[r²SCAN] TaMoN2 (#187): lowest optical phonon at the zone centre (negative if imaginary) = 156.3 cm⁻¹
[HSE06@PBE] AlBN2 (#115): computed band gap = 4.5 eV
[GGA-PBEsol] InAlPAs (#25): longest distance from Al to its first shell of neighbours = 2.459 Å
[GGA-PBEsol] rhombohedral BaTiO3 (R3m), +3% uniaxial strain along [0001], other dimensions held (remark: doubtful): hole mass (harmonic mean over directions) = 1.261 m_e
[GGA-PBE] B2 CaPd: volume = 22 Å³ per atom
[RPBE] C (Fd-3m), -0.8% uniaxial strain along [001]: energy relative to the unstrained cell = 1.225 meV/atom, uniaxial stress, positive in tension = -8.074 GPa
[RPBE] alpha-calcium fluoride, under 5 GPa pressure: electron effective mass = 0.56 electron masses
[PET-MAD-S 1.6 (machine-learned potential)] anti-CdI2-type tantalum hemicarbide: lowest optical phonon at the zone centre (negative if imaginary) = 109.4 cm⁻¹